Formula & Space group & System & Method & Calculated band gap [eV] \\
\hline
MgSc4Ag5 & P4/mmm & - & HSEsol & 0.00 \\
Nb3VMo2Si4 & Amm2 & - & HISS & 0.00 \\
NbPd(110) surface & P4/mmm & 7.9 Å film & r²SCAN+rVV10 & 0.00 \\
Sr2OTe & Cmcm & (110) surface, 16.2 Å film & r2SCAN & 2.18 \\
RbTlO(110) surface & C2/m & 10.6 Å film & r2SCAN & 1.75 \\
Hf4Pt2NiPdGe4 & Cm & - & LDA & 0.81 \\
InAlBi2 & I-42d & (110) surface, 4.6 Å film & sX-LDA & 1.04 \\
Ti6RhCu(100) surface & I4/mmm & 8.5 Å film & HSE06 & 0.00 \\